DFT results

1. CH₂CHC adsorbed on Al-terminated theta-CuAl₂(001): rev-vdW-DF2 shortest C-Al distance (adsorbate C, surface Al) 2.00 Å, r_max(C–C), adsorbate-internal bonds 1.47 Å, longest C-H bond length in the adsorbate 1.11 Å
2. CH₃CH₂CH₂C adspecies on the Al termination of RuAl(100): rev-vdW-DF2 shortest C-Al distance (adsorbate C, surface Al) 1.96 Å, shortest C-Ru distance (adsorbate C, surface Ru) 2.45 Å, r_max(C–C), adsorbate-internal bonds 1.54 Å
3. adsorbed C₂H₅ on Al/Sc-terminated Al₃Sc(111): rev-vdW-DF2 shortest C-Al distance (adsorbate C, surface Al) 2.14 Å, shortest C-Sc distance (adsorbate C, surface Sc) 2.46 Å, longest C-H bond length in the adsorbate 1.12 Å, C–C bond distance in the adsorbate 1.53 Å
4. CH₃CCH₂ adspecies on the Al termination of Al₃Ti(110): rev-vdW-DF2 shortest C-Al distance (adsorbate C, surface Al) 2.05 Å, length of the C–H bond in the adsorbed state 1.10 Å, r_max(C–C), adsorbate-internal bonds 1.50 Å
5. CH₃C(C)CH₃ on Al-terminated γ-TiAl(110): rev-vdW-DF2 shortest C-Al distance (adsorbate C, surface Al) 2.08 Å, shortest C-Ti distance (adsorbate C, surface Ti) 2.14 Å, r_max(C–C), adsorbate-internal bonds 1.52 Å